{"compound": "Y3CHSe2", "space_group": "P63/mmc", "method": "r²SCAN", "high-frequency dielectric constant ε_∞ (r2SCAN)": 9.83}
{"compound": "silver cobalt fluoride Ag3Co2F7", "space_group": "P1", "system": "start: HSE06", "method": "spin-polarised G0W0@HSE06", "separation between the conduction band edge and the lowest unoccupied d level in G₀W₀ starting from HSE06 [eV]": 2.97}
{"compound": "SrCaPb intermetallic", "space_group": "F-43m", "method": "HSE06 with spin-orbit coupling", "conduction-band-edge spin splitting calculated with HSE06 [meV]": 1, "Rashba parameter at the conduction band minimum (HSE06) [eV Å]": 0.10, "proportion of conduction band edge spin polarization along one axis, HSE06 hybrid functional [%]": 50, "HSE06 overall share of conduction-band-edge spins along a single axis [%]": 33}
{"compound": "ScMgNi", "space_group": "Cmcm", "method": "r²SCAN", "crystal density [g/cm3]": 3.82, "energy above the convex hull of competing phases [meV atom⁻¹]": -1, "cohesive energy per atom [eV atom⁻¹]": 3.78, "density of states at the Fermi level [per eV per atom]": 0.63}
{"compound": "PbSbO2I", "space_group": "Cmcm", "method": "vdW-DF-cx", "magnetic moment [Bohr magnetons per atom]": 0.00}
{"compound": "sodium barium iron fluoride NaBaFeF5", "space_group": "I4/mmm", "method": "r²SCAN", "ΔE_f [eV atom⁻¹]": -3.11}
{"compound": "As4OS3·H2O", "space_group": "P1", "method": "r2SCAN+rVV10", "magnetic moment [Bohr magnetons per atom]": 0.00}
{"compound": "Cu3S3Sb", "space_group": "R3c", "method": "r²SCAN", "magnetic moment [Bohr magnetons per atom]": 0.00}
{"compound": "BiAlO3", "space_group": "R-3", "method": "r2SCAN+rVV10", "crystal density [g/cm3]": 6.70, "energy above the convex hull of competing phases [meV atom⁻¹]": 63, "cohesive energy per atom [eV atom⁻¹]": 5.28, "observed": "BiAlO3 (perovskite, R3c): density 8.201 g/cm³ (from unit-cell volume)"}
{"compound": "calcium yttrium boride CaYB8", "space_group": "Cmmm", "method": "r²SCAN", "computed band gap [eV]": 0.00}
{"compound": "sodium copper nickel fluoride NaCuNiF6", "space_group": "P42/m", "method": "r2SCAN+U", "magnetic moment [Bohr magnetons per atom]": 0.00}
{"compound": "MgIr2Sn2 intermetallic", "space_group": "P-3m1", "method": "r²SCAN", "bulk modulus K [GPa]": 140}